Calculated properties

Task: estimate the PBEsol result for MgSc5Cu4Ni2 (space group Cm).
Answer: volume 15.9 Å³ per atom

Task: estimate the HSE06 result for NaLaTiO₄ (space group P4/nmm).
Answer: volume 13.2 Å³ per atom

Task: estimate the SevenNet-0 (machine-learned potential) result for MgHfNiCu (space group F-43m).
Answer: volume 15.3 Å³ per atom

Q: What does MACE-MPA-0 (machine-learned potential) give for IrRh2Co4 (space group C2/m)?
A: The volume is 12.6 Å³ per atom.

Task: estimate the PET-OMat-S (machine-learned potential) result for Sc2Ta5VRu8 (space group I4/mmm).
Answer: volume 15.8 Å³ per atom

Task: estimate the EAM (force field) result for CoPt₈ (space group I4/mmm).
Answer: volume 14.6 Å³ per atom

Q: What does PET-OMat-S (machine-learned potential) give for Cu4Ge2S2TeSe3 (space group P1)?
A: The volume is 21.9 Å³ per atom.

Task: estimate the PBEsol result for Ru₂Ir₂Co₅Pt (space group C2/m).
Answer: volume 12.3 Å³ per atom